According to optB88-vdW//r2SCAN+rVV10, the reaction [C2H3O2]* + CoCp(CO)2 → [C2H3O2]Co(C5H5)(CO)* + CO (CoCp(CO)2 = dicarbonyl(cyclopentadienyl)cobalt) at a full inhibitor layer of acetic acid (bound by AcOH → C2H3O2* + ½ H2; 7.6 per nm²) on clean Ru(0001) (1.57 nm² cell) (remark: not checked against measurements; its electronic state is in doubt) has a transition-state energy (relative to the separated reactants) of 1.71 eV and an activation barrier (from the adsorbed state) of 2.28 eV.
According to rev-vdW-DF2//r2SCAN+rVV10, the reaction SiH3(NiPr2) → SiH3* + NiPr2* (SiH3(NiPr2) = (diisopropylamino)silane) at a full inhibitor layer of butanethiol (bound by BuSH → C4H9S* + ½ H2; 6.1 per nm²), less one molecule per cell, on clean W(110) (1.48 nm² cell) (remark: not checked against measurements; from a constrained structure, not a true saddle; the reference layer relaxed to a lower form) has a transition-state energy (relative to the separated reactants) of 3.82 eV, an activation barrier (from the adsorbed state) of 4.29 eV and a shift of the transition-state energy by the inhibitor (inhibited less uninhibited surface, each at its best site) of 6.44 eV.
At the rev-vdW-DF2//r2SCAN+rVV10 level, the reaction O-H* + RuO4 → O-RuO3(OH)* at a full inhibitor layer of (dimethylamino)dimethyl(octyl)silane (bound by SiMe2(nOct)(NMe2) + H* → SiC10H23* + C2H7N; 2.8 per nm²), less one molecule per cell, on a-SiO2 slab with 4.1 surface OH per nm² (1.45 nm² cell) (remark: not checked against measurements; an unconfirmed saddle; one patch of a glass that a learned potential made; the reference layer relaxed to a lower form; the slab has a lower form) shows a transition-state energy (relative to the separated reactants) of 0.90 eV, an activation barrier (from the adsorbed state) of 1.28 eV and a shift of the transition-state energy by the inhibitor (inhibited less uninhibited surface, each at its best site) of 0.19 eV.
According to rev-vdW-DF2//r2SCAN+rVV10, the reaction [C4H9S]* + Cu(hfac)2 → hfac* + [C4H9S]Cu(hfac)* (Cu(hfac)2 = bis(hexafluoroacetylacetonato)copper) at a full inhibitor layer of butanethiol (bound by BuSH → C4H9S* + ½ H2; 6.1 per nm²) on clean Cu(111) (1.48 nm² cell) (remark: not checked against measurements; a higher saddle may lie on the way; a surface atom is drawn up, over an unknown barrier; an inhibitor lifts off the surface, over an unknown barrier; includes a rearrangement of the surface; the top may be a constrained point on the way into the layer) has a transition-state energy (relative to the separated reactants) of 1.31 eV.
At the rev-vdW-DF2//r2SCAN+rVV10 level, the reaction O-[C3H9Si]* + GaMe3 → O-GaMe2* + [C3H9Si]Me (GaMe3 = trimethylgallium) at a full inhibitor layer of (dimethylamino)trimethylsilane (bound by SiMe3(NMe2) + H* → SiC3H9* + C2H7N; 2.5 per nm²) on a-HfO2 slab with 6.7 surface OH per nm² (1.19 nm² cell) (remark: not checked against measurements; one patch of a glass that a learned potential made) shows a transition-state energy (relative to the separated reactants) of 1.87 eV, an activation barrier (from the adsorbed state) of 2.28 eV, a reaction energy (from the separated reactants to the adsorbed products) of -0.27 eV and a reaction energy (from the separated reactants to the separated products) of 0.17 eV.
According to optB88-vdW//r2SCAN+rVV10, the reaction O-H* + MoO2Cl2 → O-MoOCl2(OH)* on hexagonal La2O3(0001) surface with a hydroxyl density of 10.0 OH/nm² (1.20 nm² cell) (remark: r2SCAN+rVV10 missed its lab check on barriers; a higher saddle may lie on the way; other bonds change too; the saddle may be that of another motion; the slab has a lower form; the surface has many forms, and lower ones may exist) has a transition-state energy (relative to the separated reactants) of -2.05 eV.
According to optB88-vdW//r2SCAN+rVV10, the reaction [C8H17O3P]H* + HfCp(NMe2)3 → [C8H17O3P]Hf(C5H5)(NMe2)2* + HNMe2 (HfCp(NMe2)3 = (cyclopentadienyl)tris(dimethylamido)hafnium) at a full inhibitor layer of octylphosphonic acid (bound by OctPO3H2 + NH2* → PC8H18O3* + NH3; 4.3 per nm²), less one molecule per cell, on a-Si3N4 with an areal density of 4.3 per nm² for NH2 and 4.3 per nm² for NH (1.16 nm² cell) (remark: not checked against measurements; its edge-sharing tetrahedra may be unusually reactive; one patch of a glass that a learned potential made; the reference layer relaxed to a lower form; the slab has a lower form) has a transition-state energy (relative to the separated reactants) of 0.75 eV, an activation barrier (from the adsorbed state) of 1.72 eV, a reaction energy (from the separated reactants to the adsorbed products) of -0.91 eV and a reaction energy (from the separated reactants to the separated products) of 0.06 eV.
At the rev-vdW-DF2//r2SCAN+rVV10 level, the reaction Cu(dmap)2 → Cu(dmap)* + dmap* (Cu(dmap)2 = bis(1-dimethylamino-2-propoxo)copper) on bare TiN(100) surface (1.78 nm² cell) (remark: r2SCAN+rVV10 missed its lab check on barriers; a higher saddle may lie on the way; a lower path may exist; a structure isn't fully relaxed) shows a transition-state energy (relative to the separated reactants) of -3.34 eV.
According to r2SCAN+rVV10, the reaction O-H* + HfCl4 → O-HfCl3* + HCl at a full inhibitor layer of butylphosphonic acid (bound by BuPO3H2 + OH* → PC4H10O3* + H2O; 1.4 per nm²), less one molecule per cell, on native oxide of tungsten, modeled as amorphous WO3 with 4.1 OH per nm² (1.46 nm² cell) (remark: not checked against measurements; one patch of a glass that a learned potential made) has a transition-state energy (relative to the separated reactants) of -0.62 eV, an activation barrier (from the adsorbed state) of 0.55 eV, a shift of the transition-state energy by the inhibitor (inhibited less uninhibited surface, each at its best site) of 0.21 eV, a reaction energy (from the separated reactants to the adsorbed products) of -0.98 eV and a reaction energy (from the separated reactants to the separated products) of -0.91 eV.
At the HSE06-D3(BJ)//r2SCAN+rVV10 level, the reaction Mo(PhEt)2 → Mo(PhEt)* + PhEt (Mo(PhEt)2 = bis(ethylbenzene)molybdenum) on a-InGaZnO4 slab with 6.9 surface OH per nm² (1.16 nm² cell) (remark: r2SCAN+rVV10 missed its lab check on barriers; a lower path may exist; crowded by its periodic images; one patch of a glass that a learned potential made; the slab has a lower form) shows a transition-state energy (relative to the separated reactants) of 0.44 eV.
At the r2SCAN+rVV10 level, the reaction [C2H3O2]* + MoO2(acac)2 → acac* + [C2H3O2]MoO2(acac)* (MoO2(acac)2 = bis(acetylacetonato)dioxomolybdenum) at a full inhibitor layer of acetic acid (bound by AcOH + OH* → C2H3O2* + H2O; 5.4 per nm²) on a-Al2O3 slab with 7.2 surface OH per nm² (1.11 nm² cell) (remark: not checked against measurements; a higher saddle may lie on the way; from a constrained structure, not a true saddle; one patch of a glass that a learned potential made; the reference layer relaxed to a lower form; the slab has a lower form) shows a transition-state energy (relative to the separated reactants) of 1.75 eV.